DD-PBE0 on HSE06 geometries predicts that an Asᵢ center in diamond cubic Si [Fd3̄m, No. 227] (charge 0, spin 1/2, about Cs symmetry, nucleus: Si with 4 Si at 2.31 to 2.38 Å, 2.83 Å from the atom with the most spin, mean of 2 alike) has an atomic spin population (Voronoi partitioning) of 0.031 electrons.
DD-PBE0 on HSE06 geometries predicts that P on Si's site next to interstitial H in beta-Si3N4 [P63/m] (charge -1, spin 1/2, about C1 symmetry, nucleus: Si with 4 N at 1.74 to 1.75 Å, 3.0 Å from the atom with the most spin) (remark: this charge is never the stable one) has an atomic spin population (Voronoi partitioning) of 0.008 electrons.
r2SCAN on HSE06 geometries predicts that an Oᵢ center in o-HfO₂ [Pca2₁, No. 29] (charge +1, spin 1/2, about C1 symmetry, nucleus: Hf with 8 O at 2.04 to 2.30 Å, 2.19 Å from the atom with the most spin) (remark: this charge is never the stable one; the electron may be partly the host's own) has an atomic spin population (Voronoi partitioning) of -0.007 electrons.
PBEsol on HSE06 geometries predicts that the V_Si-Ti_Si associate in 4H-SiC (4H polytype, charge -2, spin 1, on the hexagonal site of Si and the quasi-cubic site of Si, about Cs symmetry, nucleus: Si with 4 C at 1.84 to 1.91 Å, 3.65 Å from the atom with the most spin) has an atomic spin population (Voronoi partitioning) of 0.007 electrons.
DD-PBE0 on HSE06 geometries gives a V_In center in bixbyite In₂O₃ (charge +1, spin 1, on the In site with 6 O at a mean 2.19 Å, about C1 symmetry, nucleus: In with 6 O at 2.07 to 2.29 Å, 2.29 Å from the atom with the most spin) (remark: a lower, rearranged state exists; the state is in doubt) an atomic spin population (Voronoi partitioning) of -0.004 electrons.
DD-PBE0 on HSE06 geometries gives the V_Si-C_Si associate in zincblende SiGe [F4̄3m, No. 216] (an ordered alloy, charge -1, spin 1/2, about Cs symmetry, nucleus: C with 4 Ge at 2.07 to 2.09 Å, part of the defect, 4.51 Å from the atom with the most spin) (remark: the ground state is unsure; may be spin-contaminated) an atomic spin population (Voronoi partitioning) of -0.010 electrons.
DD-PBE0 on HSE06 geometries gives Sn on Si's site next to interstitial H in α-quartz SiO2 [P3221] (charge 0, spin 1/2, about C1 symmetry, nucleus: Si with 4 O at 1.59 to 1.62 Å, 3.3 Å from the atom with the most spin) an atomic spin population (Voronoi partitioning) of 0.004 electrons.
DD-PBE0 on HSE06 geometries gives the V_Al-Cl_O associate in sapphire (Al₂O₃) (charge -1, spin 1/2, about C1 symmetry, nucleus: Al with 6 O at 1.82 to 1.99 Å, 1.93 Å from the atom with the most spin) an atomic spin population (Voronoi partitioning) of -0.007 electrons.
HSE06 gives the V_O-V_O associate in zircon-type HfSiO₄ (charge -3, spin 1/2, about C1 symmetry, nucleus: Si with 3 O at 1.71 to 1.75 Å, 2.66 Å from the atom with the most spin) an atomic spin population (Voronoi partitioning) of 0.112 electrons, a net s-electron spin within the atom's projector augmented-wave sphere of -0.005 electrons, a local p-channel spin population (PAW-sphere projection) of 0.012 electrons and an integrated d spin density inside the atomic PAW sphere of 0.015 electrons.
HSE06 gives F on O's site in HfZrO4 [Pc] (polar orthorhombic phase, Hf and Zr in alternate (001) planes, charge 0, spin 1/2, on the O site with 1 Hf and 2 Zr at a mean 2.11 Å, about C1 symmetry, nucleus: Zr with 7 O at 2.07 to 2.22 Å, 3.33 Å from the atom with the most spin) an atomic spin population (Voronoi partitioning) of 0.090 electrons, a net s-electron spin within the atom's projector augmented-wave sphere of 0.007 electrons and an integrated d spin density inside the atomic PAW sphere of 0.064 electrons.
HSE06 predicts that a P_Si center in Si₂N₂O [Cmc2₁, No. 36] (charge 0, spin 1/2, about C1 symmetry, nucleus: P with 1 O at 1.69 Å and 3 N at 1.70 to 1.81 Å, part of the defect and with the most spin) (remark: this charge is never the stable one) has an atomic spin population (Voronoi partitioning) of 0.462 electrons, a net s-electron spin within the atom's projector augmented-wave sphere of 0.140 electrons, a local p-channel spin population (PAW-sphere projection) of 0.153 electrons and an integrated d spin density inside the atomic PAW sphere of 0.038 electrons.
DD-PBE0 on HSE06 geometries predicts that Cu on Ti's site in tetragonal SrTiO3 [I4/mcm] (charge -2, spin 1/2, about C1 symmetry, nucleus: Cu with 6 O at 1.98 to 2.11 Å, part of the defect and with the most spin) (remark: some of the distortion may be the host's own) has an atomic spin population (Voronoi partitioning) of 0.751 electrons.